First-principles data

- LaPt2Ag3 [No. 191], neutral vacant La site, 36-atom simulation cell, with respect to the elemental phases: r2SCAN+D3(BJ)+SOC (remark: doubtful: it includes the strain energy of another functional's geometry) ΔE_f 5.4 eV
- Sr5Ge2Sb [No. 69], neutral vacant Ge site, 32-atom simulation cell, with respect to the elemental phases: rev-vdW-DF2 (remark: doubtful: it includes the strain energy of another functional's geometry) ΔE_f 2.4 eV
- Zr6AuGa [No. 200], neutral vacant Ga site, 32-atom simulation cell, with respect to the elemental phases: r2SCAN meta-GGA ΔE_f 4.3 eV
- Pt6AuIn [No. 123], neutral C interstitial, 32-atom simulation cell, with respect to the elemental phases: PET-OMat-S (machine-learned potential) ΔE_f 1.1 eV
- Ga2Al [No. 123], neutral Al self-interstitial, in the gallium-rich limit, using a cell of 54 atoms: GGA-PBEsol ΔE_f 0.4 eV
- HfOsP [No. 157], neutral Os-on-Hf antisite defect, 27-atom simulation cell, with respect to the elemental phases: r2SCAN meta-GGA ΔE_f 3.2 eV
- TiRhPdCu [Pmmm], neutral Ti-on-Cu antisite, 32-atom cell, from the pure elements: HSE06 hybrid DFT (remark: doubtful: it includes the strain energy of another functional's geometry) ΔE_f 0.2 eV
- Ge7S2Te5 [No. 8], neutral S-on-Te antisite defect (site 1 of 5), 56-atom simulation cell, with respect to the elemental phases: HSE06 hybrid DFT (remark: doubtful: it includes the strain energy of another functional's geometry) ΔE_f -0.1 eV
- SrIrCuO5 [No. 15], neutral vacant O site (site 2 of 3), 32-atom simulation cell, with respect to the elemental phases: r2SCAN meta-GGA ΔE_f 1.9 eV
- LaRhSi3 [No. 107], neutral vacant La site, 25-atom simulation cell, with respect to the elemental phases: GGA-PBEsol ΔE_f 4.7 eV
- CaMo6Te6 [No. 174], neutral vacant Te site (site 2 of 2), 26-atom simulation cell, with respect to the elemental phases: GGA-PBEsol ΔE_f 2.6 eV
- inverse perovskite La3InO, neutral vacant O site, 40-atom simulation cell, with respect to the elemental phases: HSE06 hybrid DFT (remark: doubtful: it includes the strain energy of another functional's geometry) ΔE_f 7.0 eV
- Cd5Zn3S7Se [No. 156], neutral Se-on-S antisite defect (site 7 of 7), 48-atom simulation cell, with respect to the elemental phases: GGA-PBEsol ΔE_f 0.2 eV
- La8Ge3AsTe4 [No. 166], neutral vacant Te site (site 1 of 2), 32-atom simulation cell, with respect to the elemental phases: r2SCAN meta-GGA ΔE_f 4.7 eV
- MnPt4Pd3 [No. 139], neutral O interstitial, 32-atom simulation cell, with respect to the elemental phases: vdW-DF-C09 (remark: doubtful: it includes the strain energy of another functional's geometry) ΔE_f 0.8 eV
- Sc2Ni12P7 [P-6], neutral P-on-Sc antisite (15-fold site), 42-atom cell, from the pure elements: GGA-PBEsol ΔE_f 4.6 eV